Formula; Symmetry; Theory; Remark; Highest-frequency Γ mode without LO–TO splitting [cm⁻¹]
Sc6Sn2O; Fm-3m, cubic; MACE-MPA-0 (machine-learned potential); without LO-TO splitting; 345